Computed values

According to r2SCAN+rVV10, AlN:Be,Sn (25 and 25 cat%, respectively), layered hexagonal structure with the layers fixed flat (0 GPa, Al24Be12Sn12N48 quasirandom supercell, single configuration) has a mean Bader charge of Al of 2.51 e, a mean Bader charge of Be of 1.74 e, a mean Bader charge of Sn of 2.11 e and a mean Bader charge of N of -2.22 e.
At the r2SCAN+rVV10 level, polar orthorhombic (Pca21) HfO2 with Al on 6.25% of the cation sites and H on 3.12% of the anion sites (0 GPa, Hf30Al2O62H2 quasirandom supercell, single configuration) shows a mean Bader charge of Al of 2.60 e, a mean Bader charge of Hf of 2.72 e, a mean Bader charge of O of -1.38 e and a mean Bader charge of H of -0.61 e.
At the r2SCAN+rVV10 level, rock salt-type AlN:Li,Hf (12.5% Li, 25% Hf, relative to all cations) (0 GPa, Al30Hf12Li6N48 quasirandom supercell, single configuration) shows a mean Bader charge of Al of 2.52 e, a mean Bader charge of Li of 0.88 e, a mean Bader charge of Hf of 2.39 e and a mean Bader charge of N of -2.29 e.
According to r2SCAN+rVV10, the nonpolar orthorhombic Pbcn polymorph of Hf0.5Zr0.5O2 at cation fractions of 12.5% Al and 6.25% W (0 GPa, Hf13Zr13Al4W2O64 quasirandom supercell, single configuration) has a mean Bader charge of Al of 2.60 e, a mean Bader charge of Hf of 2.73 e, a mean Bader charge of Zr of 2.69 e, a mean Bader charge of W of 3.16 e and a mean Bader charge of O of -1.36 e.
At the r2SCAN+rVV10 level, P42/nmc tetragonal Hf0.5Zr0.5O2:(Al,H), Al on 3.12% of cation sites, H on 1.56% of anion sites (0 GPa, Zr16Hf15AlO63H quasirandom supercell, single configuration) shows a mean Bader charge of Al of 2.58 e, a mean Bader charge of Hf of 2.73 e, a mean Bader charge of Zr of 2.70 e, a mean Bader charge of O of -1.37 e and a mean Bader charge of H of -0.62 e.
At the r2SCAN+rVV10 level, polar orthorhombic (Pca21) ZrO2 with Al on 3.12% of the cation sites and Cl on 1.56% of the anion sites (0 GPa, Zr31AlO63Cl quasirandom supercell, single configuration) shows a mean Bader charge of Al of 2.58 e, a mean Bader charge of Zr of 2.69 e, a mean Bader charge of O of -1.35 e and a mean Bader charge of Cl of -0.77 e.
According to r2SCAN+rVV10, AlN:Ca,Si (16.7 and 16.7 cat%, respectively), layered hexagonal structure with the layers fixed flat (εxx = εyy = 0% referred to the wurtzite phase's (0001) plane, one SQS realization, Al32Ca8Si8N48) has a mean Bader charge of Al of 2.51 e, a mean Bader charge of Ca of 1.39 e, a mean Bader charge of Si of 3.11 e and a mean Bader charge of N of -2.42 e.
At the r2SCAN+rVV10 level, AlN:Mg,Mo (37.5 and 12.5 cat%, respectively), layered hexagonal structure with the layers fixed flat (0 GPa, Al24Mg18Mo6N48 quasirandom supercell, single configuration) shows a mean Bader charge of Al of 2.51 e, a mean Bader charge of Mg of 1.70 e, a mean Bader charge of Mo of 2.20 e and a mean Bader charge of N of -2.17 e.